First-principles data

With HSE03, we obtain for rock-salt CrN in Fm-3m (remark: not the ground state) a net magnetization of 1.48 Bohr magnetons per atom.
With HISS, we obtain for the PbFCl-type NdSF(001) surface (t_film = 6.8 Å) a net magnetization of 1.00 Bohr magnetons per atom.
With rVV10, we obtain for InCrS3 in Cmc21 a net magnetization of 0.60 Bohr magnetons per atom.
Calculations on orthorhombic Cs2KMoBr3Cl3 in Fmm2, no. 42 with HSE06 yield a net magnetization of 0.30 Bohr magnetons per atom.
With LDA, we obtain for the (100) surface of PtNi2Cu5 in I4/mmm (3.6 Å film) a net magnetization of 0.12 Bohr magnetons per atom.
Calculations on monoclinic Na2UO3 in C2/m, no. 12 with optB86b-vdW+U+SOC yield a net magnetization of 0.29 Bohr magnetons per atom.
Calculations on the orthorhombic IrNi5(010) surface in Amm2, no. 38 (t_film = 7.6 Å) with v2-sregTM yield a net magnetization of 0.74 Bohr magnetons per atom.
With r2SCAN, we obtain for the tetragonal Sc2CoIn(110) surface in P4/mmm, no. 123 (t_film = 6.7 Å) a net magnetization of 0.04 Bohr magnetons per atom.